| compound | symmetry | functional | volume [A^3/atom] |
|---|---|---|---|
| Sr3Y2Pd5 | P4/mmm | DFT-LDA | 22 |
| H₂O₆P₂Si | P3̄, trigonal | r2SCAN+rVV10 | 10 |
| Ac₂RuTl | P4/mmm, tetragonal | r2SCAN+rVV10 | 29 |
| MgN₂Zr | I4₁/amd, tetragonal | r²SCAN | 11 |
| NPThZn | R3̄m, rhombohedral | r²SCAN | 18 |
| Bi₃LaPbTi₃ | Fmmm, orthorhombic | r²SCAN | 25 |
| ordered Na₀.₅Li₀.₅ScO₂ | R3̄m, rhombohedral | r²SCAN | 11 |
| PdSe₃₆Sn₁₇ | P3̄m1, trigonal | r2SCAN+rVV10 | 26 |